First-principles data

amorphous In-Ga-Zn oxide (In:Ga:Zn = 10:1:1), O atom (bonded to 2 In and 1 Ga; to 2 In, 1 Ga and 1 Zn without the defect; 3.08 Å from the defect) at an O vacancy (charge 0; the missing O was bonded to 3 In; nearest metals In at 2.0 Å, In at 2.1 Å, In at 2.3 Å, In at 2.9 Å and Zn at 3.2 Å) | r2SCAN (remark: such values missed their lab check; a learned potential made the glass; it may ionize in a larger cell) | quadrupole coupling C_Q of ¹⁷O: 4.35 MHz | field-gradient asymmetry η: 0.84
amorphous In-Ga-Zn oxide (In:Ga:Zn = 2:2:1), O atom (bonded to 2 In and 1 Ga; 2.94 Å from the defect) at interstitial H (charge -1; as H on metal; nearest metals Ga at 1.5 Å, Ga at 2.5 Å, In at 2.6 Å, In at 3.0 Å and In at 3.1 Å) | HSE06 on r2SCAN geometries (remark: such values missed their lab check; a learned potential made the glass; usually not the lowest form at this charge; includes a lasting rearrangement of the glass) | quadrupole coupling C_Q of ¹⁷O: 4.95 MHz
amorphous In-Ga oxide (In:Ga = 1:2), O atom (of a hydroxyl; neighbours In at 2.13 Å (which has 6 O), In at 2.17 Å (6 O); H at 0.980 Å; 0.98 Å from the defect) at interstitial H (charge +1; as a hydroxyl; nearest metals Ga at 2.4 Å, In at 2.5 Å, Ga at 2.6 Å, In at 2.7 Å and Ga at 2.8 Å) | LAK on r2SCAN geometries (remark: such values missed their lab check; a learned potential made the glass; the sign means little, as η is near 1) | quadrupole coupling C_Q of ¹⁷O: 6.16 MHz | field-gradient asymmetry η: 0.93
amorphous 1:4:1 indium-gallium-zinc oxide, O atom (bonded to 3 Ga; to 4 Ga without the defect; 2.64 Å from the defect) at an O vacancy holding two H (charge +2; as one H on metal and a hydroxyl; the missing O was bonded to 3 Ga; nearest metals Ga at 1.8 Å, Ga at 2.4 Å, Ga at 2.8 Å, Ga at 2.9 Å and Ga at 3.1 Å) | r2SCAN (remark: such values missed their lab check; a learned potential made the glass) | quadrupole coupling C_Q of ¹⁷O: -2.56 MHz | field-gradient asymmetry η: 0.82
amorphous InGaZnO4 of low density (5.24 g/cm³), O atom (bonded to 3 In; 3.80 Å from the defect) at interstitial H (charge -1; as a hydroxyl; nearest metals Zn at 2.4 Å, Ga at 2.6 Å, In at 2.6 Å, In at 2.7 Å and Ga at 2.9 Å) | HSE06 on r2SCAN geometries (remark: such values missed their lab check; a learned potential made the glass; metals trap two of the electrons, and in HSE06 such forms are almost never as stable as charge +1) | quadrupole coupling C_Q of ¹⁷O: -3.16 MHz
amorphous In-Ga-Zn oxide (In:Ga:Zn = 4:1:1), O atom (bonded to 2 In and 1 Ga; 3.83 Å from the defect) at an O vacancy (charge +2; the missing O was bonded to 4 In; nearest metals In at 2.2 Å, In at 2.2 Å, In at 2.7 Å, In at 3.4 Å and In at 3.7 Å) | HSE06 on r2SCAN geometries (remark: such values missed their lab check; a learned potential made the glass; includes a lasting rearrangement of the glass) | quadrupole coupling C_Q of ¹⁷O: 6.70 MHz
amorphous 1:3:2 indium-gallium-zinc oxide, O atom (bonded to 2 Ga and 2 Zn; 3.96 Å from the defect) at an O vacancy holding one H (charge -1; as H on metal; the missing O was bonded to 1 In, 1 Ga and 2 Zn; nearest metals Zn at 1.4 Å, Ga at 1.6 Å, Zn at 2.3 Å, In at 2.4 Å and Ga at 3.4 Å) | HSE06 on r2SCAN geometries (remark: such values missed their lab check; a learned potential made the glass; it may ionize in a larger cell; metals trap two of the electrons, and in HSE06 such forms are almost never as stable as charge +1) | quadrupole coupling C_Q of ¹⁷O: 1.28 MHz
amorphous 2:1:2 indium-gallium-zinc oxide, O atom (bonded to 1 In and 3 Zn; 3.13 Å from the defect) at an O vacancy holding two H (charge +2; as one H on metal and a hydroxyl; the missing O was bonded to 1 In, 1 Ga and 2 Zn; nearest metals Zn at 1.8 Å, Zn at 2.0 Å, Ga at 2.2 Å, In at 2.9 Å and Zn at 3.3 Å) | r2SCAN (remark: such values missed their lab check; a learned potential made the glass) | quadrupole coupling C_Q of ¹⁷O: -1.33 MHz | field-gradient asymmetry η: 0.81